Calculated properties

When Ba2ScSbO6 (space group Fm-3m) is calculated with HSE06, the E$_f$ is -2.8 eV per atom.
We ran r2SCAN+rVV10 on YHgBi (space group #129) and found that its E$_f$ is -0.6 eV per atom.
We ran r2SCAN on Ca3Ir4Ge4 (space group I-43m) and found that its E$_f$ is -0.7 eV per atom.
We ran HSE06 on zinc-blende SrO and found that its E$_f$ is -2.6 eV per atom. In experiments on SrO (NaCl type, Fm-3m), the formation enthalpy is -592 kJ/mol, or -3.068 eV/atom (298 K).